First-principles data

Q: What does r²SCAN+rVV10 give for Zn adatom on Zn(1 ML)/Cu(111), pseudomorphic (remark: not checked against measurements; the added element's arrangement is assumed)?
A: The activation energy for adatom hopping along the easiest direction is 0.024 eV.